When the reaction Si2H6(g) → SiH3* + SiH3* (dissociative adsorption) at two neighbouring atoms of a step's edge (bare Si and bare Si) on Si(001)-(2×1) with SB steps lacking rebonded edge atoms and H passivation away from the reaction site (4.73 nm² supercell) is calculated with RPBE//r2SCAN+rVV10 (remark: not checked against measurements), the ΔE_ads before reaction (negative if bound) is 0.44 eV and the energy of the product relative to the separated reactants is -1.45 eV.
We ran r2SCAN+rVV10 on Ti-alloyed polar Pca2₁ ZrO2 with Ti on 6.25% of cation sites (+2% biaxially strained (001) film, disorder represented by a single Zr30Ti2O64 SQS, concerted polarization flip, polar and spacer layers exchanging roles) (remark: not checked against measurements) and found that its energy of the polarization-reversed state with respect to the starting state, for a fixed dopant arrangement is 0.0 meV per formula unit and its half the switched polarization along c is 41.3 μC cm⁻².